r2SCAN predicts that Cs₂Cu₃ZnF₁₂ (#166) has an unsigned quadrupole coupling constant (QCC) of Cu of 49.8 MHz, a highest-frequency Cu NQR line of 25.0 MHz, a Vzz(Zn) of 0.47 ×10²¹ V/m², an EFG asymmetry (Zn) of 0.46, an unsigned quadrupole coupling constant (QCC) of Zn of 1.39 MHz and a highest-frequency Zn NQR line of 0.402 MHz. HSE06 gives K2Ac2NpS6 (C2/m) a calculated bandgap energy of 2.80 eV. r2SCAN gives ZrSi2 (Pnma) an elastic constant C11 of 194 GPa, an elastic constant C12 of 93.6 GPa, an elastic constant C13 of 26.2 GPa, an elastic constant C22 of 269 GPa, an elastic constant C23 of 66.8 GPa and an elastic constant C33 of 255 GPa. r2SCAN gives CaNiZnGe₂ (#119) a formation energy per atom of -0.46 eV atom⁻¹. r2SCAN predicts that SrAlSiN3 (P21) has an electron effective mass along a direction 2° from [10−1] of 0.62 mₑ, an electron m* (∥ b) of 0.96 mₑ and an electron effective mass along a direction 2° from [101] of 1.2 mₑ. r2SCAN gives YMgNi₂ (#38) a ħω_p (intraband, unscreened) of 3.54 eV, a minimum Drude plasma frequency over polarization directions of 2.51 eV, an energy of the lowest-lying plasmon of 12.29 eV, a plasmonic FOM (−Re ε/Im ε) at 633 nm of 0.25, an absorptance averaged over the solar spectrum in the opaque limit of 40 % and a luminous transmittance of a 10 nm thick film of 26 %. r2SCAN shifted to the HSE06 gap + spin-orbit coupling gives AcNpO₅ (#71) a static index of refraction (electronic only) of 2.04, an ε_inf of 4.16, an optical constant n at 589 nm of 2.12, a Δn(λ → ∞) of 0.025, a Δn at 589 nm of 0.072 and a Vd of 14. r2SCAN predicts that Hf₂MoZn (#123) has a distance between the nearest hafnium and molybdenum atoms of 2.84 Å and a distance between the nearest hafnium and zinc atoms of 2.90 Å. r2SCAN+rVV10 gives Ca2MgSb2 (Cmc21) a B0 of 36 GPa. r2SCAN+rVV10 predicts that K₄BeP₂ (#166) has a rate of change of the band gap with pressure of 151 meV/GPa, a calculated derivative of the band gap with respect to ln V of -3.02 eV, a calculated change in the smallest direct energy gap per unit volumetric strain of -3.34 eV and an incompressibility K of 19.9 GPa. r2SCAN+rVV10 predicts that BaVSe₃ (#36) has a n(Ba 5p) per atom summed over filled states of 6.0, an occupied Ba 5p band centre relative to EF of -13.48 eV, a n(V 3d) per atom summed over filled states of 3.8, an occupied V 3d band centre relative to EF of -2.46 eV, a n(Se 4p) per atom summed over filled states of 4.8 and an occupied Se 4p band centre relative to EF of -2.92 eV. r2SCAN predicts that Ta₃Ir₄Al (#123) has a distance between the nearest iridium and aluminum atoms of 2.59 Å and a distance between the nearest tantalum and iridium atoms of 2.79 Å. r2SCAN gives Rh₃Pt₃Zn₂ (#47) a L* value of 89, an a* of -1, a b* of 9 and a CIE 1976 a,b chroma of 9. r2SCAN+U predicts that AgCdPuO5 (C2/c) has a n(Ag 4d) per atom summed over filled states of 9.7, a band center ε_4d − E_VBM of occupied Ag states of -2.03 eV, a n(Cd 4d) per atom summed over filled states of 9.9, a band center ε_4d − E_VBM of occupied Cd states of -7.20 eV, a n(Pu 6d) per atom summed over filled states of 1.7 and a band center ε_6d − E_VBM of occupied Pu states of -4.28 eV. r2SCAN+rVV10 gives CaCuCl₃ (#15) a mean Bader effective charge QB of Ca of 1.59 e, a mean Bader effective charge QB of Cu of 0.61 e and a mean Bader effective charge QB of Cl of -0.74 e. r2SCAN predicts that GaNb2S4 (Imm2) has a ρλ product along the least favorable axis of 87.3 ×10⁻¹⁶ Ω m². r2SCAN gives KPdPaS₃ (#63) a modulus of rigidity of 24.1 GPa, a Young's modulus of elasticity of 60.4 GPa, a lateral contraction ratio ν of 0.25, a density of 5.51 g/cm^3, an incompressibility K of 36.3 GPa and a universal anisotropy factor AU of 2.2. r2SCAN gives Ba₄AgCuO₆ (#63) a rate of change of the band gap with pressure of -12.4 meV/GPa, a calculated derivative of the band gap with respect to ln V of 1.00 eV, a calculated change in the smallest direct energy gap per unit volumetric strain of 0.62 eV and an incompressibility K of 80.2 GPa. r2SCAN+rVV10 predicts that CaAgScTe₃ (#63) has an energy above the convex hull of 61 meV per atom, a cohesion energy of 4.05 eV atom⁻¹, a density of 5.79 g/cm^3 and a ΔHf (incl. SOC) of -1.194 eV atom⁻¹. r2SCAN gives MnPd₁₅Sb₄ (#123) a ρλ product along the least favorable axis of 40.5 ×10⁻¹⁶ Ω m² and a degree of spin polarization of the current of 2 %. r2SCAN predicts that Rb₇Au₅O₂ (#71) has a hole eff. mass (a direction) of 1.5 mₑ and a hole effective mass along b of 5.4 mₑ. r2SCAN+rVV10 gives C₁₂H₂₄Br₂CaN₆O₇ (#5) a conduction-band effective mass of 2.10 mₑ. r2SCAN+rVV10 shifted to the HSE06 gap predicts that Na2PaBr6 (P-31c) has a photon energy at which the direct absorption coefficient reaches 1 μm⁻¹ of 4.60 eV, a calculated absorption onset energy minus bandgap of 1.22 eV, a photon energy at which the direct absorption coefficient reaches 10 μm⁻¹ of 4.86 eV, an α_dir(589 nm) of 0.00 per μm and an ideal solar cell efficiency for a 0.5 μm thick absorber with direct absorption only of 0.2 %. r2SCAN gives Y₅RuAg₄ (#123) a n(Y 4d) per atom summed over filled states of 2.1, an occupied Y 4d band centre relative to EF of -1.92 eV, a n(Ru 4d) per atom summed over filled states of 7.5, an occupied Ru 4d band centre relative to EF of -1.78 eV, a n(Ag 4d) per atom summed over filled states of 9.7 and an occupied Ag 4d band centre relative to EF of -5.28 eV.